We ran SevenNet-0 (machine-learned potential) on MgCd$_3$Se$_2$Te$_2$ (No. 156) and found that its bulk modulus B is 38 GPa. When the (100) surface of SnSiO4 (P-421m) (4.5 Å film) is calculated with LDA, the calculated band gap is 2.53 eV. We ran PBE+D3(BJ) on the V$_\text{Se}^{0}$ defect (site 2 of 7) in Mo$_4$SSe$_7$ (No. 6) (24 atoms per supercell) and found that its mean outward relaxation of the nearest neighbours around the defect is -0.048 Å and its largest displacement magnitude among host-lattice atoms is 0.083 Å. We ran RPBE on the Mn$_\text{Fe}$ defect (next to 4 B, 3 Co and 8 Fe) in Fe$_3$CoB$_2$ (No. 42) (16.7% Mn doping, +1.6% biaxial strain in the (010) plane ({110} in the parent tetragonal cell)) and found that its mean density of states in a window of roughly ±0.4 eV centred on E$_F$ is 0.787 states/eV per atom, its spin polarization ratio near the Fermi energy is -3.64 %, its total spin magnetic moment of the cell is 11.97 μB and its maximum spin magnetic moment on a single atom is 1.899 μB. We ran HSE06@PBE on the (110) surface of YAl2N3 (Cmc21) (10.0 Å film) and found that its VBM depth below vacuum is 4.57 eV. We ran PET-MAD-S 1.6 (machine-learned potential) on the NbTaSi$_2$(010) surface (No. 38) (9.8 Å slab) and found that its E$_{surf}$ is 2.32 J m-2. We ran GGA-PBEsol on the H$_\text{i}^{0}$ defect in Cu$_2$GaAlO$_4$ (No. 12) (+2.4% biaxial (10$\bar{1}$0) strain, 32-atom supercell, elemental reference states) and found that its E$_{form}$ is 0.59 eV. We ran GGA-PBE on SiO$_2$ (silica) (No. 33) and found that its cell length a is 5.134 Å, its lattice parameter b is 7.114 Å, its unit-cell edge length c is 5.084 Å, its ρ is 2.149 g/cm3, its mean NN distance is 1.625 Å and its shortest nearest-neighbor distance is 1.625 Å. Experiment gives SiO2 (amorphous, fused quartz fiber) a density of 2.2 g/cm³.